Compound  Space group  System  Theory  Remark  Result  observed
full-Heusler Fe2TiGe  -  -  DFT-r2SCAN  -  ρ_calc 8.18 g/cc; cohesive energy (E_coh) 4.76 eV/atom  -
vaterite LuBO3  C2/c  -  DD-r2SCANH with spin-orbit coupling  -  bandgap difference (lowest direct − fundamental, DD-r2SCANH) 0.08 eV  -
Co4RhPt3  Pmm2  -  DFT-r2SCAN  -  largest atom-resolved magnetic moment 2.22 Bohr magnetons; spontaneous magnetization 1.18 T; magnitude of the spin polarization at the Fermi level 51 %; min(E_non-FM) − EFM 78 meV per magnetic atom  -
Zn11Cr4TiN16  P-4  -  DFT-PBEsol  -  ρ_calc 5.56 g/cc; Fermi-level density of states 0.26 per eV per atom  -
RhTaO4  I41md  -  DD-r2SCANH with spin-orbit coupling  -  calculated E_gap 2.60 eV  -
Sc3WN5  P1  -  DFT-r2SCAN  -  E_form -1.52 eV/atom  -
CoMnBO5  P21/c  -  DFT-r2SCAN  -  ρ_calc 5.03 g/cc; E_compound − E_competing phases 26 meV atom⁻¹; cohesive energy (E_coh) 5.48 eV/atom  -
CrAu7Bi  P4mm  -  DFT-r2SCAN  -  largest atom-resolved magnetic moment 3.80 Bohr magnetons; spontaneous magnetization 0.00 T; magnitude of the spin polarization at the Fermi level 0.00 %; min(E_non-FM) − EFM -5 meV per magnetic atom  -
TaN  P-62m  -  DFT-r2SCAN  -  tensile strain at maximum stress 32 %; ideal tensile strength along the c axis 79.3 GPa  -
BiSc3O6  P21/m  -  r2SCAN+rVV10  -  ρ_calc 5.77 g/cc; E_compound − E_competing phases 82 meV atom⁻¹; cohesive energy (E_coh) 6.42 eV/atom  -
Zn3MoO6  P1  -  DFT-r2SCAN  -  V/N 11.7 Å³ per atom  -
MgB2O4  C2/c  -  DFT-HSE06  -  calculated E_gap 8.81 eV  -
W3Mn3C  Fd-3m  double counting: fixed, bands: pbesol, kelvin: 600  PBEsol+DMFT at 600 K with a fixed double counting  -  minimum of the magnetic-ion character at the VBM and at the CBM (DMFT, 0 if gapless or if the gap is set by a wide band) 0.00 %  -
VO2(B)  C2/m  -  DFT-HSE06  the magnetic order is undecided  magnetization M 0.00 μB per atom  -
Sc4NiZn  F-43m  (100) surface plane, non-spin-polarized  DFT-r2SCAN  -  surface energy γ 1.50 J/m²  -
Rh2Sn6Ge  C2/m  -  DFT-r2SCAN  -  E_form -0.20 eV/atom  -
Ca7Ni13  Pmna  (010) surface plane  DFT-r2SCAN  -  surface energy γ 0.92 J/m²  -
ErFeC  P42/mmc  -  DFT-r2SCAN  -  stabilization energy of the best altermagnetic state over the best non-altermagnetic state -145.4 meV per magnetic atom  -
Al2ZrO5  Pbam  -  DFT-r2SCAN  -  V/N 12.7 Å³ per atom  -
PtWCl6  P-1  -  r2SCAN+rVV10  the magnetic order is undecided  largest atom-resolved magnetic moment 1.10 Bohr magnetons; spontaneous magnetization 0.04 T; min(E_non-FM) − EFM -1 meV per magnetic atom  -
InGeO  C2/m  -  DFT-r2SCAN  -  magnetization M 0.00 μB per atom  -
layered Li2MnO3  -  -  r2SCAN+U  the magnetic order is undecided  magnetization M 0.00 μB per atom  -
Gd2O3  R-3c  -  DFT-r2SCAN  -  E_form -3.67 eV/atom  Gd2O3 (Ia-3): formation enthalpy -1819.6 kJ/mol (298.15 K)
InSn  P6/mmm  -  r2SCAN+rVV10  -  ρ_calc 7.32 g/cc; cohesive energy (E_coh) 3.01 eV/atom; Fermi-level density of states 0.499 per eV per atom  -